First-principles data

Crystal; Symmetry; Method; Density of states within about 0.2 eV of the Fermi level [states/eV per atom]
GeSi3C3Sn; P3m1, No. 156; PBE+D3(BJ); 0.122